According to GGA-PBEsol, Fe (space group Im-3m) (in shear on (001) along [100], other stresses relaxed) has an interatomic distance of the Fe-Fe neighbours stretched most by the load at 0% strain in shear of 2.415 Å, an interatomic distance of the Fe-Fe neighbours stretched most by the load at 1.4% strain in shear of 2.426 Å, an interatomic distance of the Fe-Fe neighbours stretched most by the load at 3.5% strain in shear of 2.444 Å, an interatomic distance of the Fe-Fe neighbours stretched most by the load at 7% strain in shear of 2.476 Å, an interatomic distance of the Fe-Fe neighbours stretched most by the load at 10.5% strain in shear of 2.511 Å and an interatomic distance of the Fe-Fe neighbours stretched most by the load at 14% strain in shear of 2.547 Å.
According to r2SCAN meta-GGA, NiSi (space group Pnma) (MnP-type structure, axes b < a < c, in shear on (101) along [010], other stresses relaxed) (remark: not checked against measurements; not well converged with the k-mesh, so an early peak may not be real; the crystal gives way abruptly) has a shear strain (engineering) at peak stress of 11.4 %.
According to rev-vdW-DF2, 5-atom Sb nucleus on a substrate-free MoS2 monolayer with one S vacancy for every 16 top S sites (lowest form found, unreacted with the surface) (remark: the same calculation in r2SCAN+rVV10 missed its lab check) has an energy released per atom on forming the adsorbed cluster from free gas-phase atoms (positive if exothermic) of 2.77 eV.
At the r2SCAN meta-GGA level, the tetragonal P42/nmc phase of ZrO2 with 1.56% of the O sublattice left vacant without charge compensation (clamped to the polar phase's (111) plane at 0% biaxial strain, in its own lowest orientation, Zr32O63 cell) (remark: not checked against measurements) shows an average high-frequency dielectric constant ε∞ of 5.27.
At the GGA-PBEsol level, a Mo self-adatom on Mo(110) with 25 at.% Au in the outermost layer (remark: not checked against measurements; the adatom is metastable, as it's lower once it enters or rearranges the surface; the added element's arrangement is assumed) shows an adatom migration barrier for hopping in the most favorable direction of 1.419 eV and an activation energy for adatom exchange with a surface atom of 0.947 eV.
According to HSE06 on r2SCAN geometries, an O atom (bonded to 2 In and 1 Ga; 2.68 Å from the defect) at an O vacancy (charge 0; the missing O was bonded to 2 In and 1 Ga; nearest metals In at 2.4 Å, In at 2.5 Å, Ga at 3.1 Å, Ga at 3.4 Å and In at 3.5 Å) in amorphous InGaZnO4 of low density (5.24 g/cm³) (remark: such values missed their lab check; a learned potential made the glass) has a ¹⁷O quadrupolar coupling constant C_Q of 4.11 MHz.
At the RPBE on rescaled rev-vdW-DF2 geometries level, one Ti atom filling a single Ru vacancy in the uppermost plane of the Al/Ru-terminated RuAl (110) facet (remark: the same calculation in rev-vdW-DF2 missed its lab check on pure metals) shows a substitution energy of Ti for Ru relative to bulk Ti and bulk Ru of -0.60 eV and a ΔE_seg (this site minus the equivalent site at 4.2 Å depth) of -0.55 eV.
At the transition-state theory on r2SCAN+rVV10 level, the reaction [C6H6N]* + HfI4 → I* + [C6H6N]HfI3 at a full inhibitor layer of aniline (bound by aniline + OH* → C6H6N* + H2O; 4.2 per nm²) on a-HfO2 (6.7 OH/nm²) (1.19 nm² cell, gas at 10 Pa) (remark: not checked against measurements; one patch of a glass that a learned potential made; with estimated vibrations) shows an Ea for desorption of the gaseous product (Arrhenius, 250 °C) of 0.81 eV, a log10 of the product desorption prefactor in s⁻¹ (250 °C) of 19.7 and a base-10 logarithm of the product desorption rate constant in s⁻¹ at 250 °C of 11.9.
According to rev-vdW-DF2//r2SCAN+rVV10, the reaction [C4H9O3P]H* + Ru(EtCp)(dmpd) → [C4H9O3P]Ru(EtCp)* + Hdmpd (Ru(EtCp)(dmpd) = (2,4-dimethylpentadienyl)(ethylcyclopentadienyl)ruthenium) at a full inhibitor layer of butylphosphonic acid (bound by BuPO3H2 + OH* → PC4H10O3* + H2O; 0.7 per nm²) on amorphous SiO2 with a methylated surface, used as a model of SiOCH, having 2.8 Si-CH3 and 1.4 OH per square nanometer (1.45 nm² cell) (remark: not checked against measurements; one patch of a glass that a learned potential made; the slab may have a lower form; the top may be a constrained point on the way into the layer) has an apparent activation energy relative to the separated reactants of 0.88 eV.
According to PBEsol on r2SCAN geometries, Ta substituting for Ti in TiAl3 (space group I4/mmm) (remark: not checked against measurements) has a Ta impurity formation energy, referenced to bulk Ta and bulk Ti of 0.25 eV.
At the transition-state theory on rev-vdW-DF2//r2SCAN+rVV10 level, RuO4 adsorbed on a full inhibitor layer of butanoic acid (bound by nPrCOOH + NH2* → C4H7O2* + NH3; 4.3 per nm²) on amorphous Si3N4 film surface with NH2 and NH site densities of 4.3 and 4.3 nm⁻², respectively (1.16 nm² cell, gas at 10 Pa) (remark: not checked against measurements; one patch of a glass that a learned potential made; the slab has a lower form; with estimated vibrations) shows a log10(θ) at adsorption-desorption equilibrium for the intact molecule, 250 °C, reactions ignored of -7.9.
According to a collision-limit estimate on ωB97M-V//PBE0-D3(BJ), the gas-phase reaction HfI2 → HfI + I (remark: not checked against measurements; spin-contaminated; spin-orbit coupling is treated only roughly) has an upper bound on log10(k∞/s⁻¹) at 200 °C of -23.5, an upper bound on log10(k∞/s⁻¹) at 300 °C of -16.5 and an upper bound on log10(k∞/s⁻¹) at 400 °C of -11.5.
At the PBEsol on r2SCAN+rVV10 geometries level, anatase-structured TiO2–ZrO2 ordered as a (100) superlattice (2 and 1 cation planes in turn, stress-free, space group C2/m, the ideal anatase cell's axes) (remark: not checked against measurements) shows an average oxygen Born charge along a of -3.11 e, a mean Born effective charge Z*bb of O of -3.03 e and a mean Born effective charge Z*cc of O of -2.76 e.
According to r2SCAN on r2SCAN+rVV10 geometries, one CH4 molecule in borophosphosilicate glass (Si28B6P4O75, B:P:Si = 3:2:14) (at one cell's bottleneck, centred 2.88 Å from the nearest atom of the undisturbed glass, closest contact H to O 2.45 Å) (remark: not checked against measurements; the glass is a bond-switching model; bonds of the glass change; the gas only turns or shifts at the saddle; counted from a lower form of the glass) has a permeation barrier (highest point on the lowest-barrier path through the glass, relative to the free gas) of 1.29 eV and an activation energy for diffusion, from the most stable site to the top of the easiest path through the glass of 1.33 eV.
At the r2SCAN-D4//ωB97X-D3(BJ) level, the gas-phase dissociation In(MeCp)Me → In(MeCp) + CH3 (remark: not checked against measurements) shows a dissociation energy at 0 K of 0.22 eV.
According to ωB97X-D3(BJ), gaseous BMe3(OH2) (name: aquatrimethylboron) has a Hirshfeld charge of the boron atom of 0.11 e, a Hirshfeld fragment charge per coordinated methyl group of -0.13 e and a Hirshfeld charge on the aqua ligand of 0.26 e.
According to r2SCAN+rVV10, a surface Si atom (bonded to 2 Si and 4 Ti, and to C of the adsorbate; level with the adsorbate-free surface's top heavy atom) beside intact adsorbed acetic acid on bare TiSi2 (001) substrate (C54 phase) (coverage 0.64 per nm²) (remark: the thin slab distorts; the surface is metastable, as it has a lower form) has a length of the shortest silicon–silicon bond of 2.51 Å, a largest bond length d(Si–Si) of 2.53 Å, a shortest Si–Ti bond length of 2.62 Å, a longest Si–Ti bond of 2.92 Å and a Si–C bond length to the adsorbate of 1.98 Å.
According to DD-RSH-CAM, an Al interstitial defect in ordered Hf0.5Zr0.5O2 (space group Cmmm) (remark: a lower state may be missing; this method missed its lab check) has a (3+/2+) thermodynamic transition level above the valence band edge of 5.59 eV and a (3+/2+) thermodynamic transition level below the conduction band edge of 0.86 eV.
At the ωB97M-V/SMD//B3LYP-D4 level, the second TS in the aqueous Si-O bond-breaking reaction between HCl and the SiF3-OSi(OH)3 cluster model of SiO2 (3 further explicit waters, etchant at 1 mol/L, its parts already together, associative path; at this point: H transfer) shows a Wiberg index of the scissile Si–O bond to the leaving group of 0.45, an IAO charge on the central Si atom of 1.83 e and an IAO partial charge of the leaving oxygen atom of -0.91 e.
According to r2SCAN ΔSCF on r2SCAN+rVV10 geometries, a surface Al atom (bonded to 3 O, and to O of the adsorbate; 0.3 Å above the adsorbate-free surface's top heavy atom) beside intact adsorbed acetic acid on bare α-Al2O3 (0001) substrate (coverage 0.73 per nm²) (remark: at best metastable, as a reacted form is lower) has a binding energy offset of the aluminum 2p3/2 photoemission peak from the substrate's own peak of -0.16 eV, an initial-state contribution to the Al 2p3/2 core-level shift relative to the substrate peak of -0.61 eV and a ΔBE_final(Al 2p3/2) vs. substrate peak of 0.45 eV.
At the LDA on PBEsol geometries level, a random distribution of Ru on the Si sublattice of Ru2Si (space group Pnma) (6.2 per 100 lattice sites, or 19% of the Si sites) shows a density of states at the Fermi level of 0.75 states/(eV atom).
At the RPBE level, S substituting for Si at the coincidence interface of Si-terminated CoSi2(111) with bcc Ta(110) (one solute atom per 1.22 nm², matched at 5:8 surface cells, rotated by 24.7°, Ta strained by 0.5% and -1.5%) (remark: the same calculation in r2SCAN missed its lab check; an idealized interface, with no sites tried inside the Ta; the conductor would break within itself first) shows a Rice-Wang embrittlement energy per solute atom, signed negative for embrittlers and positive for cohesion enhancers, solute ending up on the CoSi2 fracture surface of -1.09 eV.
At the r2SCAN meta-GGA level, W (space group Im-3m) (under a constant hydrostatic pressure of 4 GPa, in tension along [100], other stresses relaxed, stress and strain counted from the hydrostatic state) shows a lowest phonon frequency at 12.5% tensile strain (small-supercell wavevectors, translational modes excluded, negative if imaginary) of 2.33 THz.
According to r2SCAN+rVV10//rev-vdW-DF2, the formation of adsorbed 1,3-cyclohexadiene and H* from cyclo[CH2CH2CH2CHCHCH]* on Ru(10-11) (chd: 1,3-cyclohexadiene) (remark: not checked against measurements) has an energy change of the surface reaction, each species adsorbed on its own of -0.61 eV.